Calculations on Si2SnGe in P-4m2, No. 115 (3 + 3 superlattice) with PBEsol yield a Debye temperature derived from elastic moduli of 363.0 K.